Simulation summary

We ran optB88-vdW on rev-vdW-DF2 geometries on an ordered monolayer of the thiol C6HF5S (R-SH → RS* + ½ H2, R = pentafluorophenyl) on clean Ag(111) (2.78 molecules per nm², 1 per cell) (remark: not checked against measurements; noisy by about 0.05 eV) and found that its work function of the unfunctionalized surface is 4.79 eV.
We ran ωB97M-V/C-PCM//B3LYP-D4 on F⁻-induced Si–Si bond scission in the silicon model cluster SiH₂(SiH₃)–SiH₃ in water (6 further explicit waters, etchant at 1 mol/L, associative path) (remark: this method missed its lab check; no saddle was found, so a constrained structure stands in for it) and found that its Gibbs free energy ΔG at 25 °C of the second transition state, in which the Si–Si bond breaks, referenced to infinitely separated reactants is 89.3 kJ mol⁻¹ and its G(TS3, Si-O forming) − G(separated reactants) at 25 °C is 96.6 kJ mol⁻¹.